DFT results

Compound  System  Method  Remark  Reactive adsorption energy from the gas (negative if exothermic) [eV]
Si2H6 adsorbed on Ru(0001), with a quarter layer of O in hcp hollows (2×2)  coverage 0.99 per nm², reacted: split into 2 × SiH2 (on O and Ru) and 2 × H (on Ru), 2 Si-H and 1 Si-Si bonds opened  rev-vdW-DF2  not checked against measurements  -5.36
Ge(OEt)4 adsorbed on bare Cu(111)  coverage 0.67 per nm², reacted: split into GeC6H15O3 (on Cu) and C2H5O (on Cu), 1 Ge-O bond opened  vdW-DF2  the same calculation in r2SCAN+rVV10 missed its lab check; other products may be lower  -1.55
trisilylamine adsorbed on bare MgO(100)  coverage 0.71 per nm², reacted: 2 of its Si on 1 O, its N on 1 Mg, 3 of its H on 1 Mg, rearranged, and in the adsorbate 1 Si-H bond opened and 1 Si-H bond formed  RPBE-D3//r²SCAN+rVV10  not checked against measurements; other products may be lower  -1.44
HCl precursor or reactant on an unpassivated β-Si3N4(10-10) surface  coverage 0.76 per nm², reacted: split into Cl (on Si) and H (on N), 1 Cl-H bond opened  RPBE-D3//r²SCAN+rVV10  not checked against measurements; other products may be lower  -3.91